Simulation summary

Within ωB97M-V/SMD//B3LYP-D4, the first transition state in the aqueous cleavage of the Si-H bond of Si(SiH3)(CH3)(OH)-H (a cluster model of silicon with carbon) by F⁻ (3 further explicit waters, etchant at 1 mol/L, associative path; at this point: Si-F forms) is found to have a Wiberg bond index of the Si–H bond to the leaving group of 0.91, a partial charge on the central Si from IAO population analysis of 1.07 e, a leaving-hydrogen IAO charge of -0.17 e and a WBI of the forming Si–F bond of 0.17.